first transition state in the aqueous oxidation of the Ge-H bond of GeH(GeH3)(OH)-H (a cluster model of germanium) by H2O2, 3 further explicit waters, etchant at 1 mol/L, multistep oxidation; at this point: Ge-O forms and 2 H transfers
functional: ωB97M-V/SMD//B3LYP-D4
Wiberg index of the scissile Ge–H bond to the leaving group: 0.92
IAO partial charge of the central Ge: 0.67 e
IAO charge q(H) of the leaving atom: -0.13 e
Wiberg bond order of the Ge–O bond being formed: 0.33